- monoclinic TaW3C2N2 in No. 8, +1.6% uniaxial strain along [001], other dimensions held: DFT-PBEsol DOS within ~0.2 eV of EF 0.230 states/eV per atom, energy difference ΔE with respect to the unstrained lattice 5.938 meV per atom, uniaxial stress (tension positive) 11.46 GPa
- hexagonal CsEuTe2 in No. 194, -1.2% uniaxial strain along [0001]: DFT-PBEsol DOS within ~0.2 eV of EF 1.332 states/eV per atom, near-EF spin polarization 82.21 %, highest spin magnetic moment among all atomic sites 6.351 μB, energy difference ΔE with respect to the unstrained lattice 0.421 meV per atom, uniaxial stress (tension positive) -0.294 GPa
- TaTiCo6 in I4mm: GAM (remark: doubtful) DOS within ~0.2 eV of EF 1.094 states/eV per atom, near-EF spin polarization -75.56 %, highest spin magnetic moment among all atomic sites 1.430 μB
- monoclinic Ti2TaW6 in No. 12: DFT-r2SCAN DOS within ~0.2 eV of EF 0.814 states/eV per atom
- trigonal Co4NiCu5 in No. 156: DFT-PBEsol DOS within ~0.2 eV of EF 0.789 states/eV per atom, near-EF spin polarization -56.44 %, highest spin magnetic moment among all atomic sites 1.669 μB
- tetragonal YTi2B2 in No. 139, on the lattice of LaTi2B2: DFT-HSE06 DOS within ~0.2 eV of EF 0.413 states/eV per atom
- ScNi2 in Fd-3m, at 5 GPa: DFT-r2SCAN DOS within ~0.2 eV of EF 0.643 states/eV per atom
- Au5Zn3 in P4/mmm, +1.5% biaxial strain in the (001) plane, other dimensions held: DFT-PBEsol DOS within ~0.2 eV of EF 0.237 states/eV per atom, energy difference ΔE with respect to the unstrained lattice 6.164 meV per atom, average in-plane stress (σxx + σyy)/2 (tensile > 0) 4.057 GPa